HSE06 + SOC gives valence-band holes in triclinic Zn₆VO₄(PO₄)₃ (P1, no. 1) (remark: The holes are so heavy that they may hop rather than move in bands, which the calculation assumes) a maximum PF/τ at 300 K of 6.9 ×10¹⁰ W/(m K² s), a maximum PF/τ at 600 K of 8.7 ×10¹⁰ W/(m K² s) and a maximum PF/τ at 900 K of 8.6 ×10¹⁰ W/(m K² s).
PBEsol + SOC predicts that cubic Sc₃TlB (Pm3̄m, no. 221) has a resistivity ρ at 300 K of 120.0 μΩ-cm.
DFT-r2SCAN predicts that rhombohedral potassium metaborate (R3̄c, no. 167) has a calculated band gap of 4.80 eV.
r2SCAN+rVV10 predicts that Nb3Br8 (P-3m1) has a root-mean-square displacement of Nb along one axis at 0 K of 0.035 Å and a root-mean-square displacement of Br along one axis at 0 K of 0.044 Å.